Calculated properties

Crystal, Space group, Theory, Largest long-lived d-shell local moment in the paramagnetic state [Bohr magnetons], Largest instantaneous d-shell magnetic moment [Bohr magnetons], Quasiparticle mass enhancement
Rh3CoGa4, P4/mmm, PBEsol+DMFT, 0.362, 1.423, 1.408